DFT results

- Ti substituting for Al at the Σ3 (111)[11̄0] symmetric tilt grain boundary in CsCl-type NiAl, solute concentration per unit boundary area: 3.52 nm⁻²: r²SCAN shortest Ti-Ni contact 2.40 Å, shortest Ti-Al contact 2.92 Å, Bader partial charge on the Ti solute 1.39 e, change in grain boundary normal expansion with respect to the clean boundary 0.02 Å